Calculated properties

MoRu [P-3m1] by vdW-DF-cx -> D(E) averaged from about 0.2 eV below to about 0.2 eV above EF 0.914 states/eV per atom, average Fermi velocity 4.431 10⁵ m/s
VPtSSe3 [P3m1], -0.8% biaxial strain in the (0001) plane by DFT (LDA) -> D(E) averaged from about 0.2 eV below to about 0.2 eV above EF 0.402 states/eV per atom, degree of spin polarisation around EF 64.37 %, maximum spin magnetic moment on a single atom 1.234 μB
Fe7W [Im-3m], +2.25% shear strain between [110] and [001] by PW91 -> D(E) averaged from about 0.2 eV below to about 0.2 eV above EF 0.601 states/eV per atom, degree of spin polarisation around EF -0.17 %, maximum spin magnetic moment on a single atom 2.433 μB, strain-induced change in total energy 2.388 meV atom⁻¹, stress in shear 2.888 GPa
Hf4CN3 [Cmmm] by DFT-PBEsol -> D(E) averaged from about 0.2 eV below to about 0.2 eV above EF 0.242 states/eV per atom
TaWSSe3 [P3m1] by PBE+D3(BJ) -> D(E) averaged from about 0.2 eV below to about 0.2 eV above EF 0.443 states/eV per atom, Hill-averaged shear modulus GH 36.35 GPa, VRH Young's modulus 89.78 GPa, C11 188.2 GPa, C12 46.44 GPa, C13 10.88 GPa
nickel by DFT (LDA) -> D(E) averaged from about 0.2 eV below to about 0.2 eV above EF 1.688 states/eV per atom, average Fermi velocity 2.799 10⁵ m/s, degree of spin polarisation around EF -76.49 %, Hill-averaged shear modulus GH 112.9 GPa, VRH Young's modulus 295.1 GPa, C11 346.5 GPa; vs experiment: shear modulus = 76 GPa (typical value), Young's modulus = 207 GPa (fcc, average), C11 = 248.1 GPa (fcc, 298 K)
Ta2CN [Imm2] by DFT-PBE -> D(E) averaged from about 0.2 eV below to about 0.2 eV above EF 0.532 states/eV per atom, average Fermi velocity 3.422 10⁵ m/s
Fe4CoPd [Pm], on the lattice of Fe4CoNi by DFT-PBEsol -> D(E) averaged from about 0.2 eV below to about 0.2 eV above EF 0.901 states/eV per atom, degree of spin polarisation around EF -8.16 %, maximum spin magnetic moment on a single atom 2.521 μB